DFT results

Calculations on an O atom (bonded to 4 Zn; 3.36 Å from the defect) at an O vacancy (charge +2; the missing O was bonded to 1 In and 3 Zn; nearest metals Zn at 2.4 Å, Zn at 2.5 Å, Zn at 2.7 Å, Zn at 3.1 Å and In at 3.1 Å) in indium zinc oxide (amorphous, 1 In per 5 Zn) with r2SCAN (remark: such values missed their lab check; a learned potential made the glass; includes a lasting rearrangement of the glass; the sign means little, as η is near 1) yield a ¹⁷O quadrupolar coupling constant C_Q of -2.58 MHz and an electric-field-gradient (EFG) asymmetry η of 0.94.

Calculations on a Si atom (in CH3Cl2Si; bonded to C and 2 Cl, and to O of the surface) of reacted SiMeCl3 (split into CH3Cl2Si (on O) and Cl (on Hf)) on a-HfO$_2$ with OH coverage of 6.7 nm⁻² (coverage 0.84 per nm²) with HSE06 ΔSCF on r2SCAN+rVV10 geometries (remark: not checked against measurements; one small patch, and a learned potential made the glass; other products may be lower) yield a core-level Si 2p3/2 binding-energy shift (relative to Si bonded to C and 3 Cl in gaseous SiMeCl3) of -1.85 eV.

Calculations on the reaction OH* + HCOOH → O2CH* + H2O (surface group's replacement) on anatase TiO$_2$(001) surface hydroxylated with 4.7 singly coordinated (terminal) OH per nm² (1.28 nm² cell) with rev-vdW-DF2//r2SCAN+rVV10 (remark: not checked against measurements; a higher saddle may lie on the way; the saddle covers only a later part of the step; the saddle covers only part of the step) yield a reverse activation energy from the adsorbed products of 0.00 eV.

With PBEsol, we obtain for the band of the Ge-Si stretch of SiH bonded to two Cl and Ge (one mode per cell) at the reacting site after the step SiH2Cl2(g) → SiHCl2* + H* (at the two atoms of one dimer (bare Ge and bare Ge)) on Si(001)-2×1 surface without adsorbates (2.4 nm² cell) (remark: not checked against measurements; the product may have lower forms; rough, from few k-points) an in-plane infrared intensity I$_x$ + I$_y$ per cell of 1.6 km/mol.

With HSE06-D3(BJ)//r2SCAN+rVV10, we obtain for the etch step (*N)SiCl3 + HCl(g) → *NH + SiCl4(g) (HCl breaking the last Si-N back bond; once the site has reacted with 2 HCl) on β-Si3N4(0001) with 6.0 Cl and 6.0 NH per nm² (1.50 nm² cell) (remark: includes the strain of a crowded layer; one edge is a state of the slab's back) a lowest unoccupied orbital energy ε$_{LUMO}$ of the slab relative to E$_{vac}$ (post-step, any volatile product removed) of -1.90 eV.

With HSE06-D3(BJ)//r2SCAN+rVV10, we obtain for the reaction PH3(g) → PH2* + H* (dissociative adsorption) at the two atoms of one dimer (bare Si and bare Si) on otherwise H-covered 3C-SiC(001)-2×1 (1.52 nm² cell) (remark: not checked against measurements) an adsorption energy of the reactant before it reacts (negative values mean binding) of -1.39 eV and an energy change on going from the separated reactants to the product of -3.49 eV.

With r2SCAN+rVV10, we obtain for the band of the O-H stretch of hydrogen-bonded OH bonded to Ga and In (one mode per cell) at the reacting site after the step O-H* + O-SiH2(NEt2)* → (O)2SiH2* + HNEt2 (earlier: SiH2(NEt2)2 binds at O-H and loses NEt2 as HNEt2) on a-InGaZnO$_4$ surface at a coverage of 6.9 OH/nm² (1.2 nm² cell) (remark: such values missed their lab check in r2SCAN+rVV10; one small patch, and a learned potential made the glass; the product may have lower forms) a vibrational frequency in the harmonic approximation of 3317 cm⁻¹ and a harmonic frequency of the deuterated isotopologue (D replacing H) of 2421 cm⁻¹.

Calculations on the gas-phase reaction MoCl5 + SiH(OSiH3)3 → MoHCl4 + SiCl(OSiH3)3 (second reactant: a molecular model of a hydride; surface modeled: silica) with ωB97X-D3(BJ) yield a ΔS$_{rxn}$ at 298 K and 1 bar of 23.3 J/(mol K).

With transition-state theory on r2SCAN+rVV10, we obtain for one palladium atom adsorbed on a 1T-phase PtSe$_2$ monolayer (remark: this method missed its lab check on barriers) a jump rate per path along the easiest diffusion direction at 25 °C of 8.3e+08 s⁻¹, a jump rate per path along the easiest diffusion direction at 100 °C of 3.8e+09 s⁻¹, a jump rate per path along the easiest diffusion direction at 250 °C of 2.1e+10 s⁻¹ and a jump rate per path along the easiest diffusion direction at 400 °C of 5.5e+10 s⁻¹.

With r2SCAN on r2SCAN+rVV10 geometries, we obtain for reacted acetylacetone (enol) (split into C5H7O2 (on Al) and H (on O)) on bare amorphous Al2O3 (coverage 0.90 per nm²) (remark: one small patch, and a learned potential made the glass; other products may be lower) a change in the vacuum energy level from the adsorbate-free to the adsorbate-covered surface of -1.27 eV.

Calculations on lanthanum substituting for zirconium neighboring tungsten substituting for hafnium in ordered Hf$_{0.5}$Zr$_{0.5}$O$_2$ (Pc, no. 7) (an ordered alloy, in its lowest form at each charge) with DD-r2SCAN (remark: not checked against measurements) yield a relaxation volume ΔV$_{rel}$ of the +1 charge state, Fermi energy at the valence band edge of 9.5 Å^3, a relaxation volume for q = +1, E$_F$ at the CBM of 11.7 Å^3, a change in formation energy per unit tensile biaxial strain in the (001) plane for charge state +1 with the Fermi level at the valence band maximum of -199 meV/% and a slope of defect formation energy vs. tensile strain, uniaxial stress along [100], charge +1, Fermi level at the valence band edge of -90 meV/%.

Calculations on the reaction Ru(CH3C(O)CHC(CH2)O)(acac)2* → Ru(acac)2* + CH3C(O)CHC(CH2)O* on Al/Ru-terminated RuAl(110) (acac: acetylacetonate) with harmonic transition-state theory on r2SCAN+rVV10//rev-vdW-DF2 (remark: the same calculation in rev-vdW-DF2 missed its lab check on barriers; a much lower path may exist; the saddle is mainly another motion than the bond's breaking; the slab's lower magnetic state isn't used) yield a log10(k$_f$/s⁻¹) at 200 °C of 0.4, a log10(k$_f$/s⁻¹) at 300 °C of 2.5, a log10(k$_f$/s⁻¹) at 400 °C of 4.0 and a log10 k$_b$ (s⁻¹ per site, unit coverages) at 300 °C of -3.8.

With r2SCAN, we obtain for a Zn atom (bonded to 4 O; 3.19 Å from the defect) at an O vacancy with one H 4.4 Å away (charge -1; as H on metal; the missing O was bonded to 2 In and 2 Zn; the metals nearest to the vacant site are In at 1.8 Å, In at 2.0 Å, Zn at 2.2 Å, Zn at 3.2 Å and In at 3.5 Å) in indium zinc oxide (amorphous, 2 In per 1 Zn) (remark: such values missed their lab check; a learned potential made the glass; the structure isn't a minimum in HSE06; it may ionize in a larger cell; metals trap two of the electrons, and in HSE06 such forms are almost never as stable as charge +1) a nuclear quadrupole coupling constant C_Q of ⁶⁷Zn of 8.3 MHz and an electric-field-gradient (EFG) asymmetry η of 0.35.

Calculations on Ag at the Σ5 (001) twist grain boundary in fcc Ir (1.35 solute atoms per nm²) with PBEsol (remark: the same calculation in r2SCAN missed its lab check) yield a most negative segregation energy among the sites, from the most stable site in bulk Ir (negative = attractive) of -0.85 eV.

With PBEsol on rescaled r2SCAN geometries, we obtain for the Si_Ru + C_i defect complex in Ru (P6$_3$/mmc, no. 194) (96-site supercell, 4.50 Å apart, sharing 1 host neighbour, C beside 6 Ru) (remark: not checked against measurements; the interaction reaches far, so further shells and periodic images may matter) an E$_b$ (positive if bound) of 0.120 eV.

Calculations on an ordered monolayer of the sulfonic acid C12H26O3S (R-SO3H → RSO3* + H*, R = dodecyl, H* on a surface anion) on bare rutile SnO2(110) (4.66 molecules per nm², 2 per cell) with rev-vdW-DF2 (remark: sensitive to the slab's thickness; not every molecule is bonded to the surface) yield a total number of gauche linkages in the tails of 0 per cell, a mean number of surface anchoring bonds of 1 per molecule and an average O(molecule)–Sn(surface) bond distance of 2.16 Å.

Calculations on an individual Zr atom on the (100) surface of Cu with transition-state theory on RPBE with r2SCAN+rVV10's prefactor (remark: the same calculation in r2SCAN+rVV10 missed its lab check on barriers; the prefactor is assumed, and may be tenfold off) yield an atomic exchange rate per path, adatom with surface atom, at 25 °C of 13000 s⁻¹, an atomic exchange rate per path, adatom with surface atom, at 100 °C of 620000 s⁻¹, an atomic exchange rate per path, adatom with surface atom, at 250 °C of 5.1e+07 s⁻¹ and an atomic exchange rate per path, adatom with surface atom, at 400 °C of 5.9e+08 s⁻¹.

With optB88-vdW//rev-vdW-DF2, we obtain for an adlayer of MoO3 on Mo(321) (1.11 nm² cell) (remark: not checked against measurements; at best metastable in rev-vdW-DF2) an adsorption energy per adsorbate averaged over the adlayer, 5.4 per square nanometre, negative if bound of -6.43 eV.

With r2SCAN+rVV10 on rescaled r2SCAN geometries, we obtain for P trapped at a vacancy of Ti in TiC (Fm-3m) (remark: not checked against measurements; the lowest interstitial has a host atom off its site, which may take a high barrier to reach; in the undisturbed crystal it would dissolve less, bind to vacancies more strongly and perhaps move faster; the lone vacancy reconstructs, with host C displaced off the lattice sites) a log10 of the vacancy concentration per host atom required to trap 50% of the P at 100 °C of -76.8, a log10 of the vacancy concentration per host atom required to trap 50% of the P at 400 °C of -42.3 and a log10 of the vacancy concentration per host atom required to trap 50% of the P at 800 °C of -26.3.

Calculations on the band of the Si-O stretch of OH bonded to Si (mixed with the motion of the slab's own bonds; the lower in wavenumber of 2 such; one mode per cell) at the reacting site before the step O-HfCl3* + MeNH2 → O-HfCl2(NHMe)* + HCl (earlier: HfCl4 binds at O-H and loses Cl as HCl) on (101) surface of α-cristobalite SiO$_2$ with 4.9 Q³ silanols/nm² (1.6 nm² cell) with r2SCAN+rVV10 yield an average length of the stretching bonds of 1.634 Å, a Cartesian interatomic force constant along the bond of 25.3 eV/Å² and a contribution of the assigned motion to the band of 72 %.

Calculations on La/H co-substituted tetragonal HfO$_2$ of space group P42/nmc, with La on 6.25% of cation sites and H on 3.12% of anion sites (stress-free, one quasi-random Hf30La2O62H2 cell) with PBEsol (remark: not checked against measurements; the tetragonal cell is distorted, and is tetragonal only on average) yield an average high-frequency dielectric constant ε$_∞$ of 5.19.

Calculations on a parallel bilayer of CdI2-type ZnBr2 on HfSe2 midway between AbC AbC and AbC BcA stacking (sites lettered from the bottom, anions in capitals, strained to a common lattice) with r2SCAN+rVV10 (remark: not checked against measurements) yield a total energy relative to the AbC AbC-stacked bilayer of 16.19 meV per unit cell, an interlayer spacing d (between the facing atomic planes) of 3.343 Å and an electrostatic potential step Δφ across the slab (vacuum above minus below) of 75.3 mV.

With HSE06, we obtain for an As vacancy near the interface of Al2O3 on As-terminated In0.5Ga0.5As(001) (3.8 Å into the In0.5Ga0.5As from interface 1, the upper As-terminated (001) face of In0.5Ga0.5As against Al2O3, at a site bonded to 2 Ga + 2 In) (remark: one site in one model) a M$_{tot}$ (spin) for charge state +3 of 0.00 μB and a d$_{min}$(Ga-In) across the vacancy, q = +3 of 4.95 Å.

Calculations on one impact of a neutral 25 eV Ar atom on ML WSe$_2$ (incident along the normal, aimed at a point 0.1 Å from the middle of the widest gap between the top atoms, on a line that passes 1.81 Å from Se at the top and 1.94 Å from Se at the top, slab at 0 K, depths below the host's highest atom, negative above it) with r2SCAN molecular dynamics (remark: one trajectory, not a mean) yield a projectile's kinetic energy 1.2 fs into the simulation of 25.02 eV, a projectile's kinetic energy 7.1 fs into the simulation of 24.90 eV, a projectile's kinetic energy 13.1 fs into the simulation of 24.08 eV, a projectile's kinetic energy 19.2 fs into the simulation of 20.97 eV, a projectile's kinetic energy 26.1 fs into the simulation of 13.75 eV and a projectile's kinetic energy 27.7 fs into the simulation of 11.93 eV.